Y3AlTe4Se2 [Cmc21], temperature: 900, bands: hse06, carriers: holes, doping: 19 by phonons at Γ and the response to a field (r2SCAN+rVV10) => low-frequency dielectric constant used as input to AMSET 13.4, effective polar-mode energy Epo 26 meV
tungsten molybdenum oxide (WMoO6) [R3, rhombohedral], temperature: 900, bands: hse06, carriers: electrons, doping: 19 by phonons at Γ and the response to a field (r2SCAN) => low-frequency dielectric constant used as input to AMSET 18.4, effective polar-mode energy Epo 78 meV
potassium molybdenum oxide (KMo2O4) [P-1, triclinic], temperature: 900, bands: hse06, carriers: electrons, doping: 19 by phonons at Γ and the response to a field (r2SCAN) => low-frequency dielectric constant used as input to AMSET 13.1, effective polar-mode energy Epo 45 meV
mercury cadmium telluride (HgCd7Te8) [F-43m, cubic] by phonons at Γ and the response to a field (r2SCAN+rVV10) => low-frequency dielectric constant used as input to AMSET 11.7, effective polar-mode energy Epo 17 meV
LuSc5Au6Sb8 [I-4], temperature: 600, bands: hse06, carriers: electrons, doping: 19 by phonons at Γ and the response to a field (r2SCAN+rVV10) => low-frequency dielectric constant used as input to AMSET 37.8, effective polar-mode energy Epo 17 meV
Cs4CdGa12Sb6P4 [I-43m], temperature: 900, bands: hse06, carriers: electrons, doping: 19 by phonons at Γ and the response to a field (r2SCAN) => low-frequency dielectric constant used as input to AMSET 17.0, effective polar-mode energy Epo 22 meV
Sn2Na4Sb2IBr [R3m, rhombohedral], temperature: 600, bands: hse06, carriers: electrons, doping: 19 by phonons at Γ and the response to a field (r2SCAN+rVV10) => low-frequency dielectric constant used as input to AMSET 12.5, effective polar-mode energy Epo 19 meV
copper tantalum telluride (Cu3TaTe4) [P-42m, tetragonal], temperature: 600, bands: hse06, carriers: holes, doping: 19 by phonons at Γ and the response to a field (r2SCAN+rVV10) => low-frequency dielectric constant used as input to AMSET 13.4, effective polar-mode energy Epo 7 meV